According to PET-OMat-S (machine-learned potential), Ag2ZnSiS4 [I-4] (-0.8% uniaxial strain along [110]) (remark: without LO-TO splitting) has a highest zone-center phonon frequency of 471 cm⁻¹. According to r²SCAN, LuSc₂In₂N₅ [Imm2] has a volume of 12 Å³ per atom. At the HSE06 level, C49 zirconium disilicide (remark: without LO-TO splitting) shows a highest zone-center phonon frequency of 453 cm⁻¹. According to GGA-PBEsol, Zn₃Cu [Pmmm] has a calculated band gap of 0.0 eV. According to PET-OMat-S (machine-learned potential), Ta2V3Cr [R-3m] (remark: without LO-TO splitting) has a highest zone-center phonon frequency of 383 cm⁻¹. According to evGW0@r²SCAN, CsRbNa4Cu2S4 [Cmmm] has a calculated band gap of 3.9 eV. At the HSE06 level, W₂MoAl [Ama2] shows a density of states within about 0.2 eV of the Fermi level of 0.353 states/eV per atom. At the LDA level, magnesium telluride [R3̄m] (+0.5% biaxial strain in the (0001) plane) shows an energy relative to the unstrained cell of 0.397 meV/atom and a mean in-plane stress, positive in tension of 0.406 GPa. At the DD-r²SCANH level, ilmenite cadmium metastannate (-0.75% uniaxial strain along [11-20]) shows a calculated smallest direct gap of 3.828 eV. Measurements on unstrained CdSnO3 (ilmenite, R-3) find a band gap of 3.07 eV. According to r²SCAN, PtPdAgSb [F4̄3m] has a lowest optical phonon at the zone centre (negative if imaginary) of 94.24 cm⁻¹. At the r²SCAN+rVV10 level, Ga₂AlB₂N₅ [Imm2] shows a lowest optical phonon at the zone centre (negative if imaginary) of 157.7 cm⁻¹. At the r²SCAN level, TaNbAsBi [Pc] shows a mean distance from the Bi site to its 6 nearest neighbours of 2.800 Å.